According to r²SCAN, Mg4Ir3Cu in I4/mmm has an interband part of Im ε(ω) at a photon energy of 3 eV of 8.3 and an interband part of Im ε(ω) at a photon energy of 5 eV of 6.3.